With DFT (r2SCAN), we obtain for the F_i–Be_Ga pair in wurtzite gallium mononitride (space group P63mc) (charge 0, atom: Be with 1 F at 1.62 Å and 3 N at 1.72 to 1.79 Å, part of the defect) a Be Bader charge q (ground state) of 1.71 e.